Computed values

| Compound | Case | Theory | Remark | Result |
|---|---|---|---|---|
| an adlayer of cod on Al/Cu-terminated θ-CuAl2(101) | 1.88 nm² cell, cod: 1,5-cyclooctadiene | rev-vdW-DF2 | not checked against measurements; lies above a mixture of thinner and denser layers in rev-vdW-DF2 | ΔE<sub>ads</sub> per adsorbate (mean, 1.1 nm^-2, negative = exothermic) -0.64 eV; ΔE<sub>ads</sub> per adsorbate (mean, 2.7 nm^-2, negative = exothermic) -0.63 eV |
| CH<sub>3</sub>-covered Al/Ru-terminated RuAl(110) | A = 1.01 nm² | RPBE//rev-vdW-DF2 | not checked against measurements | ΔE<sub>ads</sub> per adsorbate (mean, 1.0 nm^-2, negative = exothermic) -1.58 eV; ΔE<sub>ads</sub> per adsorbate (mean, 3.9 nm^-2, negative = exothermic) -1.61 eV; ΔE<sub>ads</sub> per adsorbate (mean, 5.9 nm^-2, negative = exothermic) -1.51 eV; ΔE<sub>ads</sub> per adsorbate (mean, 7.9 nm^-2, negative = exothermic) -1.34 eV; ΔE<sub>ads</sub> per adsorbate (mean, 8.9 nm^-2, negative = exothermic) -1.24 eV; ΔE<sub>ads</sub> per adsorbate (mean, 9.9 nm^-2, negative = exothermic) -1.10 eV |
| CH<sub>3</sub>-covered Al/Cu-terminated η2-CuAl(001) surface (axes b < c < a) | A = 1.23 nm² | r²SCAN+rVV10//rev-vdW-DF2 | not checked against measurements; the surface itself rearranges | ΔE<sub>ads</sub> per adsorbate (mean, 9.7 nm^-2, negative = exothermic) -1.75 eV |
| MoO<sub>3</sub> on Mo(321) | A = 1.11 nm² | optB88-vdW//rev-vdW-DF2 | not checked against measurements; lies above a mixture of thinner and denser layers in rev-vdW-DF2 | ΔE<sub>ads</sub> per adsorbate (mean, 4.5 nm^-2, negative = exothermic) -6.70 eV |
| AlCl on Rh(100) | A = 1.16 nm² | RPBE//rev-vdW-DF2 | not checked against measurements; lies above a mixture of thinner and denser layers in rev-vdW-DF2 | ΔE<sub>ads</sub> per adsorbate (mean, 3.4 nm^-2, negative = exothermic) -3.32 eV; ΔE<sub>ads</sub> per adsorbate (mean, 5.2 nm^-2, negative = exothermic) -3.31 eV; ΔE<sub>ads</sub> per adsorbate (mean, 12.0 nm^-2, negative = exothermic) -2.40 eV |